First-principles data

## unsupported 8-cation-layer (101) slab cleaved from ferroelectric o-Hf0.5Zr0.5O2 (Pca21), polar axis c, Hf and Zr in alternate planes, with 1 × (O replaced by N on the positive face and H⁺ added on the negative face) per 37 Å² cell
LDA on r²SCAN+rVV10 geometries results
remark: not checked against measurements
E_surf (mean of both faces, relative to the crystal and free NH3 and H2O at 0 K): 2.18 J/m^2
E_rel w.r.t. bulk monoclinic P21/c, NH3(g) and H2O(g) at 0 K: 668.4 meV per cation
total energy of the corresponding bulk phase relative to the bulk m-phase (P21/c): 43.3 meV per cation
energy change ΔE on adding charges to the faces of the bare film by uptake of NH3 and loss of H2O (per pair, negative when favoured): 0.558 eV

## Rh(acac)(cod) adsorbed on Rh(111), acac: acetylacetonate, cod: 1,5-cyclooctadiene
r²SCAN+rVV10//rev-vdW-DF2 results
remark: the same calculation in rev-vdW-DF2 missed its lab check; the slab's lower magnetic state isn't used
E_ads (negative if bound): -3.38 eV
formation energy ΔE_f with respect to solid rhodium and gaseous CH4, H2O and H2: 11.78 eV